Calculated properties

| Compound | Case | Method | Remark | Mean tilt of the tails from the surface normal [degrees] |
|---|---|---|---|---|
| bare Ta(110) | ordered monolayer of the thiol C6HF5S (R-SH → RS* + ½ H2, R = pentafluorophenyl), 3.72 molecules per nm², 2 per cell | rev-vdW-DF2 | this kind of calculation missed its lab check; such tilts were far too large; a packing with broken molecules is lower, so the layer may not last | 10.5 |
| bare RuAl(110) | ordered monolayer of the amine C12H27N (R-NH2 → RNH2*, R = dodecyl), 5.32 molecules per nm², 2 per cell | rev-vdW-DF2 | this kind of calculation missed its lab check; r2SCAN+rVV10's magnetism here may be an artefact; such tilts were far too large | 25 |
| bare RuO2(110) | ordered monolayer of the thiol C4H10S (R-SH → RS* + H*, R = butyl, H* on a surface anion), 5.1 molecules per nm², 2 per cell | rev-vdW-DF2 | this kind of calculation missed its lab check; r2SCAN+rVV10's magnetism here may be an artefact; such tilts were far too large; without spin, though the layer may be magnetic | 12.5 |
| bare CoSi2(111), ending in a Si-Co-Si trilayer | ordered monolayer of the thiol C18H38S (R-SH → RS* + ½ H2, R = octadecyl), surface density 5.47 molecules per nm², 2 in each cell | rev-vdW-DF2 | this kind of calculation missed its lab check; such tilts were far too large | 36.5 |